HSE predicts that a (100)-oriented surface of Cd$_{2}$Zn$_{3}$S$_{3}$Se$_{2}$ (#44) (6.0 Å film) has an electron affinity (EA) of 3.57 eV.

GGA-PBEsol gives a neutral As-on-Li antisite defect in Li$_{2}$CaZrAs$_{4}$ (#99) (32-atom cell) an average DOS within approximately ±0.4 eV of the Fermi level of 0.262 states/eV per atom.

r2SCAN+SOC gives In-site Zn in PdAu$_{5}$In$_{2}$ (#55) (25% Zn) an average DOS within approximately ±0.4 eV of the Fermi level of 0.337 states/eV per atom.

HSE gives Pd$_{4}$Cu$_{3}$InSn (#8) an average DOS within approximately ±0.4 eV of the Fermi level of 0.257 states/eV per atom, a highest Γ-point phonon frequency of the simulation cell of 197.0 cm-1 and an energy relative to the composition-weighted average of Pd$_{4}$Cu$_{3}$Sn$_{2}$ and Pd$_{4}$Cu$_{3}$In$_{2}$ in their C2/m forms of -3.302 meV per atom.

GGA-PBEsol gives vanadium-site Zr in Nb$_{2}$VMo (#216) (1 in 8) an energy of substitution of 0.45 eV.

LDA predicts that Te-site P (site 1 of 2) in Y$_{8}$GeAs$_{3}$Te$_{4}$ (#166) (1 in 8) (remark: doubtful: it includes the strain energy of another functional's geometry) has an energy of substitution of -0.04 eV.

rVV10 predicts that a two-dimensional crystal of MnCr$_{2}$O$_{8}$ (#147) (2 layers) has a net magnetization of 0.27 μB/atom.

PBEsol+DMFT gives Ti-site Nb (site 1 of 2) in Cu$_{2}$Ti$_{3}$O$_{8}$ (#12) (1 in 6) (remark: not the ground state; doubtful: the run may have ended in a false, metastable or unconverged electronic or spin state) a largest screened d-shell local moment in the paramagnetic phase of 0.886 μ_B and a largest instantaneous d-electron local moment of 0.984 μ_B.

MS0 gives a (11$\bar{2}$0)-oriented surface of RbNbCl$_{6}$ (#148) (9.4 Å film) an electron affinity (EA) of 5.05 eV.

SevenNet-0+D3(BJ) (machine-learned potential) gives a (010)-oriented surface of LaPbO$_{2}$Cl (#11) (8.2 Å film) a γ$_{surf}$ of 0.67 J/m².

HSE predicts that a (10$\bar{1}$0)-oriented surface of Rb$_{2}$LiRhBr$_{6}$ (#164) (18.9 Å film) has a mean NN distance of 2.720 Å, a slab thickness between the outermost nuclei of 16.94 Å and a separation of the closest pair of atoms of 2.492 Å.

HSE gives a (110)-oriented surface of LaNi$_{2}$GeSb (#129) (6.4 Å film) (remark: doubtful: it includes the strain energy of another functional's geometry) a γ$_{surf}$ of 1.32 J/m².

HSE predicts that Sr$_{3}$Cu$_{2}$Fe$_{2}$As$_{4}$ (#164) has an average DOS within approximately ±0.4 eV of the Fermi level of 0.128 states/eV per atom, a near-E$_{F}$ spin polarization of -46.84 % and a maximum site-projected spin moment of 3.590 μ_B.

r2SCAN+D3(BJ) gives a neutral Be vacancy in BeSe (#129) (64-atom cell) (remark: doubtful: the moment doesn't fit the electron count, so bands are partly filled on this k-mesh) a computed maximum gap around the Fermi energy of 2.945 eV and a computed energy gap between occupied and unoccupied states of 0.000 eV. In experiments on undoped BeSe (F-43m), the band gap is 4.0 eV.

r2SCAN+D3(BJ) predicts that W substituting for Nb (site 2 of 2) in PtTiNb2S8 (P3m1) (1 in 8) has a unit cell dimension a of 3.416 Å, a lattice constant c of 22.80 Å, a mean dopant-site bond length (CN = 6) of 2.441 Å and a lattice volume change on a per-atom basis of -0.437 %.

HSE gives a neutral O interstitial defect in TaNi$_{6}$Ga (#187) (24-atom cell) an average DOS within approximately ±0.4 eV of the Fermi level of 0.303 states/eV per atom.